Calculated properties

crystal	space group	system	theory	remark	result
cadmium(II) telluride	F-43m	in tension along [100], other stresses relaxed	DFT-r2SCAN	this method missed its lab check; in r2SCAN an instability sets in before the peak	ideal tensile strength (first maximum of the true stress) 13.4 GPa; ideal strength normalized by Young's modulus 0.562
Ta	Im-3m	in tension along [210], other stresses relaxed	DFT-PBEsol	the same calculation in r2SCAN missed its lab check	ideal tensile strength (first maximum of the true stress) 17.8 GPa
WC	P-6m2	WC-type structure, in tension along [2-1-10], other stresses relaxed	RPBE	the same calculation in r2SCAN missed its lab check	ideal tensile strength (first maximum of the true stress) 62.1 GPa
aluminium nitride	P6_3mc	ordered substitutional alloy with Si occupying 1/8 of the Al sites, wurtzite structure, neutral Al7SiN8 cell of symmetry P3m1, in tension along [0001], other stresses relaxed	DFT-PBEsol	not checked against measurements; earlier instabilities weren't tested	ideal tensile strength (first maximum of the true stress) 31.1 GPa; critical engineering strain εc at peak tensile stress 13.1 %; change in ideal tensile strength relative to the pure host -24.2 %
Ru2Al3	I4/mmm	Os2Al3-type structure, in tension along [100], other stresses relaxed	DFT-r2SCAN	this method missed its lab check	ideal tensile strength (first maximum of the true stress) 24.1 GPa; ideal strength normalized by Young's modulus 0.086
C	Fd-3m	under a constant hydrostatic pressure of 8 GPa, in tension along [100], other stresses relaxed, stress and strain counted from the hydrostatic state	DFT-r2SCAN	not checked against measurements	ideal tensile strength (first maximum of the true stress) 231.1 GPa; critical engineering strain εc at peak tensile stress 37.5 %
perfect crystal of fcc Cu	-	pulled normal to (310) at 0 K with the lateral lattice held and no shear, in its smallest cell, which allows no slip	DFT-r2SCAN	not checked against measurements	theoretical strength σth (maximum normal stress in tension) 24.0 GPa
germanium(II) telluride	R3m	polar rhombohedral structure, in tension along [0001], other stresses relaxed	RPBE	the same calculation in r2SCAN missed its lab check; the functionals may not fail in the same way	ideal tensile strength (first maximum of the true stress) 0.67 GPa